crystal	symmetry	theory	result
tetragonal SrZn2In2	I4/mmm	r²SCAN	plasma frequency 5.80 eV; rms Fermi velocity ⟨v_F²⟩^(1/2) 9.54 ×10⁵ m/s; ρ0 × λ 14.3 ×10⁻¹⁶ Ω m²; smallest intraband plasma frequency 5.69 eV; ħω_p (max) 6.01 eV; resistivity scaling figure of merit ρλ for the best axis 14.2 ×10⁻¹⁶ Ω m²
Pt8Ge2B	C2/m	r²SCAN	plasma frequency 3.47 eV; rms Fermi velocity ⟨v_F²⟩^(1/2) 4.47 ×10⁵ m/s; ρ0 × λ 20.3 ×10⁻¹⁶ Ω m²; smallest intraband plasma frequency 3.08 eV; ħω_p (max) 3.84 eV; resistivity scaling figure of merit ρλ for the best axis 17.6 ×10⁻¹⁶ Ω m²
YPd2Al5	Immm	r²SCAN	plasma frequency 5.22 eV; rms Fermi velocity ⟨v_F²⟩^(1/2) 8.58 ×10⁵ m/s; ρ0 × λ 15.9 ×10⁻¹⁶ Ω m²; smallest intraband plasma frequency 4.88 eV; ħω_p (max) 5.45 eV; resistivity scaling figure of merit ρλ for the best axis 14.4 ×10⁻¹⁶ Ω m²
tetragonal TiTa5Sn2	P-4m2	r²SCAN	plasma frequency 2.84 eV; rms Fermi velocity ⟨v_F²⟩^(1/2) 2.29 ×10⁵ m/s; ρ0 × λ 15.8 ×10⁻¹⁶ Ω m²; smallest intraband plasma frequency 2.75 eV; ħω_p (max) 3.01 eV; resistivity scaling figure of merit ρλ for the best axis 14.4 ×10⁻¹⁶ Ω m²
CuZnGa4	I4/mcm	r²SCAN	plasma frequency 6.85 eV; rms Fermi velocity ⟨v_F²⟩^(1/2) 11.0 ×10⁵ m/s; ρ0 × λ 12.2 ×10⁻¹⁶ Ω m²; smallest intraband plasma frequency 6.30 eV; ħω_p (max) 7.84 eV; resistivity scaling figure of merit ρλ for the best axis 10.1 ×10⁻¹⁶ Ω m²
monoclinic Tl3Mn2VSe6	C2/m	r²SCAN	plasma frequency 1.94 eV; rms Fermi velocity ⟨v_F²⟩^(1/2) 3.07 ×10⁵ m/s; ρ0 × λ 44.5 ×10⁻¹⁶ Ω m²; smallest intraband plasma frequency 1.80 eV; ħω_p (max) 2.13 eV; resistivity scaling figure of merit ρλ for the best axis 38.3 ×10⁻¹⁶ Ω m²
orthorhombic ScMn5Al7	Imm2	r²SCAN	plasma frequency 1.55 eV; rms Fermi velocity ⟨v_F²⟩^(1/2) 1.63 ×10⁵ m/s; ρ0 × λ 37.3 ×10⁻¹⁶ Ω m²; smallest intraband plasma frequency 1.34 eV; ħω_p (max) 1.69 eV; resistivity scaling figure of merit ρλ for the best axis 30.3 ×10⁻¹⁶ Ω m²
Sr2AuGe3	Fmmm	r²SCAN	plasma frequency 1.93 eV; rms Fermi velocity ⟨v_F²⟩^(1/2) 5.34 ×10⁵ m/s; ρ0 × λ 72.7 ×10⁻¹⁶ Ω m²; smallest intraband plasma frequency 1.40 eV; ħω_p (max) 2.27 eV; resistivity scaling figure of merit ρλ for the best axis 55.6 ×10⁻¹⁶ Ω m²
rhombohedral Sc3Co7Ga2	R-3m	r²SCAN	plasma frequency 1.90 eV; rms Fermi velocity ⟨v_F²⟩^(1/2) 1.67 ×10⁵ m/s; ρ0 × λ 25.7 ×10⁻¹⁶ Ω m²; smallest intraband plasma frequency 1.77 eV; ħω_p (max) 2.13 eV; resistivity scaling figure of merit ρλ for the best axis 25.5 ×10⁻¹⁶ Ω m²
cubic ScZrW4	F-43m	r²SCAN	plasma frequency 3.98 eV; rms Fermi velocity ⟨v_F²⟩^(1/2) 4.32 ×10⁵ m/s; ρ0 × λ 15.9 ×10⁻¹⁶ Ω m²
monoclinic Mg4Pd2In3	C2/m	r²SCAN	plasma frequency 5.17 eV; rms Fermi velocity ⟨v_F²⟩^(1/2) 8.96 ×10⁵ m/s; ρ0 × λ 17.6 ×10⁻¹⁶ Ω m²; smallest intraband plasma frequency 4.30 eV; ħω_p (max) 5.77 eV; resistivity scaling figure of merit ρλ for the best axis 14.6 ×10⁻¹⁶ Ω m²
Ti2AuGa	Cmmm	r²SCAN	plasma frequency 3.14 eV; rms Fermi velocity ⟨v_F²⟩^(1/2) 3.42 ×10⁵ m/s; ρ0 × λ 18.9 ×10⁻¹⁶ Ω m²; smallest intraband plasma frequency 2.69 eV; ħω_p (max) 3.82 eV; resistivity scaling figure of merit ρλ for the best axis 13.4 ×10⁻¹⁶ Ω m²
tetragonal Nb4CuSi	P4/mcc	r²SCAN	plasma frequency 3.10 eV; rms Fermi velocity ⟨v_F²⟩^(1/2) 2.64 ×10⁵ m/s; ρ0 × λ 14.7 ×10⁻¹⁶ Ω m²; smallest intraband plasma frequency 2.55 eV; ħω_p (max) 3.98 eV; resistivity scaling figure of merit ρλ for the best axis 9.24 ×10⁻¹⁶ Ω m²
Sr3PtO6	R-3	r²SCAN	plasma frequency 0.95 eV; rms Fermi velocity ⟨v_F²⟩^(1/2) 0.90 ×10⁵ m/s; ρ0 × λ 52.2 ×10⁻¹⁶ Ω m²; smallest intraband plasma frequency 0.79 eV; ħω_p (max) 1.02 eV; resistivity scaling figure of merit ρλ for the best axis 46.2 ×10⁻¹⁶ Ω m²
monoclinic MnCo5	C2/m	r²SCAN	plasma frequency 6.12 eV; rms Fermi velocity ⟨v_F²⟩^(1/2) 4.53 ×10⁵ m/s; ρ0 × λ 8.02 ×10⁻¹⁶ Ω m²; smallest intraband plasma frequency 5.99 eV; ħω_p (max) 6.23 eV; resistivity scaling figure of merit ρλ for the best axis 7.04 ×10⁻¹⁶ Ω m²
monoclinic NiCoAs2S2	P21	r²SCAN	plasma frequency 1.62 eV; rms Fermi velocity ⟨v_F²⟩^(1/2) 2.64 ×10⁵ m/s; ρ0 × λ 56.1 ×10⁻¹⁶ Ω m²; smallest intraband plasma frequency 1.43 eV; ħω_p (max) 1.72 eV; resistivity scaling figure of merit ρλ for the best axis 51.0 ×10⁻¹⁶ Ω m²
monoclinic Nd2B5	C2/c	r²SCAN	plasma frequency 1.98 eV; rms Fermi velocity ⟨v_F²⟩^(1/2) 2.79 ×10⁵ m/s; ρ0 × λ 38.6 ×10⁻¹⁶ Ω m²; smallest intraband plasma frequency 1.66 eV; ħω_p (max) 2.33 eV; resistivity scaling figure of merit ρλ for the best axis 28.1 ×10⁻¹⁶ Ω m²
rhombohedral Sr3Pt7In2	R-3m	r²SCAN	plasma frequency 3.28 eV; rms Fermi velocity ⟨v_F²⟩^(1/2) 4.26 ×10⁵ m/s; ρ0 × λ 20.5 ×10⁻¹⁶ Ω m²; smallest intraband plasma frequency 2.92 eV; ħω_p (max) 3.90 eV; resistivity scaling figure of merit ρλ for the best axis 15.5 ×10⁻¹⁶ Ω m²
orthorhombic Ba2AgGeSi2	Fmmm	r²SCAN	plasma frequency 1.04 eV; rms Fermi velocity ⟨v_F²⟩^(1/2) 2.61 ×10⁵ m/s; ρ0 × λ 135 ×10⁻¹⁶ Ω m²; smallest intraband plasma frequency 0.69 eV; ħω_p (max) 1.42 eV; resistivity scaling figure of merit ρλ for the best axis 82.5 ×10⁻¹⁶ Ω m²
La4AuGa3	Pmm2	r²SCAN	plasma frequency 2.44 eV; rms Fermi velocity ⟨v_F²⟩^(1/2) 2.86 ×10⁵ m/s; ρ0 × λ 26.6 ×10⁻¹⁶ Ω m²; smallest intraband plasma frequency 1.96 eV; ħω_p (max) 2.82 eV; resistivity scaling figure of merit ρλ for the best axis 20.2 ×10⁻¹⁶ Ω m²
cubic MnCoNiIn	F-43m	r²SCAN	plasma frequency 5.91 eV; rms Fermi velocity ⟨v_F²⟩^(1/2) 7.61 ×10⁵ m/s; ρ0 × λ 11.8 ×10⁻¹⁶ Ω m²; transport spin polarisation 86 %
monoclinic Mg3Ti3In2	Pm	r²SCAN	plasma frequency 1.74 eV; rms Fermi velocity ⟨v_F²⟩^(1/2) 2.25 ×10⁵ m/s; ρ0 × λ 40.2 ×10⁻¹⁶ Ω m²; smallest intraband plasma frequency 1.31 eV; ħω_p (max) 2.03 eV; resistivity scaling figure of merit ρλ for the best axis 33.2 ×10⁻¹⁶ Ω m²
BaPtZn	P63/mmc	r²SCAN	plasma frequency 4.06 eV; rms Fermi velocity ⟨v_F²⟩^(1/2) 6.90 ×10⁵ m/s; ρ0 × λ 21.8 ×10⁻¹⁶ Ω m²; smallest intraband plasma frequency 3.40 eV; ħω_p (max) 4.36 eV; resistivity scaling figure of merit ρλ for the best axis 19.5 ×10⁻¹⁶ Ω m²
MnP-type RuP	-	r²SCAN	plasma frequency 1.97 eV; rms Fermi velocity ⟨v_F²⟩^(1/2) 3.20 ×10⁵ m/s; ρ0 × λ 47.8 ×10⁻¹⁶ Ω m²; smallest intraband plasma frequency 1.55 eV; ħω_p (max) 2.35 eV; resistivity scaling figure of merit ρλ for the best axis 38.6 ×10⁻¹⁶ Ω m²
cubic NbFeCoAl	F-43m	r²SCAN	plasma frequency 3.62 eV; rms Fermi velocity ⟨v_F²⟩^(1/2) 4.79 ×10⁵ m/s; ρ0 × λ 18.5 ×10⁻¹⁶ Ω m²
triclinic Ag2GaTeSe4	P1	r²SCAN+rVV10	plasma frequency 1.75 eV; rms Fermi velocity ⟨v_F²⟩^(1/2) 2.75 ×10⁵ m/s; ρ0 × λ 46.6 ×10⁻¹⁶ Ω m²; smallest intraband plasma frequency 1.17 eV; ħω_p (max) 2.20 eV; resistivity scaling figure of merit ρλ for the best axis 30.6 ×10⁻¹⁶ Ω m²
hexagonal Y3Mg3Rh2Ag	P-62m	r²SCAN	plasma frequency 3.19 eV; rms Fermi velocity ⟨v_F²⟩^(1/2) 3.67 ×10⁵ m/s; ρ0 × λ 20.5 ×10⁻¹⁶ Ω m²; smallest intraband plasma frequency 2.70 eV; ħω_p (max) 3.99 eV; resistivity scaling figure of merit ρλ for the best axis 12.0 ×10⁻¹⁶ Ω m²
cubic NbCoNiGa	F-43m	r²SCAN	plasma frequency 1.40 eV; rms Fermi velocity ⟨v_F²⟩^(1/2) 1.40 ×10⁵ m/s; ρ0 × λ 44.8 ×10⁻¹⁶ Ω m²
orthorhombic Au2Zn2Al	Cmc21	r²SCAN	plasma frequency 5.77 eV; rms Fermi velocity ⟨v_F²⟩^(1/2) 10.1 ×10⁵ m/s; ρ0 × λ 16.3 ×10⁻¹⁶ Ω m²; smallest intraband plasma frequency 4.12 eV; ħω_p (max) 7.55 eV; resistivity scaling figure of merit ρλ for the best axis 10.1 ×10⁻¹⁶ Ω m²
hexagonal Ti6GaSn2	P-62m	r²SCAN	plasma frequency 1.63 eV; rms Fermi velocity ⟨v_F²⟩^(1/2) 1.60 ×10⁵ m/s; ρ0 × λ 33.3 ×10⁻¹⁶ Ω m²; smallest intraband plasma frequency 1.35 eV; ħω_p (max) 2.07 eV; resistivity scaling figure of merit ρλ for the best axis 21.1 ×10⁻¹⁶ Ω m²
orthorhombic Pd2Te	Pnma	r²SCAN	plasma frequency 3.74 eV; rms Fermi velocity ⟨v_F²⟩^(1/2) 4.62 ×10⁵ m/s; ρ0 × λ 17.7 ×10⁻¹⁶ Ω m²; smallest intraband plasma frequency 3.14 eV; ħω_p (max) 4.35 eV; resistivity scaling figure of merit ρλ for the best axis 14.2 ×10⁻¹⁶ Ω m²
monoclinic Ba2Hg3Sn	Cm	r²SCAN	plasma frequency 2.41 eV; rms Fermi velocity ⟨v_F²⟩^(1/2) 4.00 ×10⁵ m/s; ρ0 × λ 36.4 ×10⁻¹⁶ Ω m²; smallest intraband plasma frequency 1.80 eV; ħω_p (max) 2.93 eV; resistivity scaling figure of merit ρλ for the best axis 28.2 ×10⁻¹⁶ Ω m²